First-principles data

- GaAlP2 (space group R3m), -0.75% biaxial strain in the (0001) plane: GFN1-xTB (tight binding) (remark: without LO-TO splitting) ω_max(Γ) 381 1/cm
- Al3Ga2PAs4 (space group Imm2): PET-OMAD-S (machine-learned potential) (remark: without LO-TO splitting) ω_max(Γ) 413 1/cm
- HfVPtS6 (space group P3m1), on the lattice of HfNbPtS6: rVV10 (remark: without LO-TO splitting) ω_max(Γ) 328 1/cm
- Cu2CdSiO4 (space group C2/m): DFT-PBEsol (remark: without LO-TO splitting) ω_max(Γ) 753 1/cm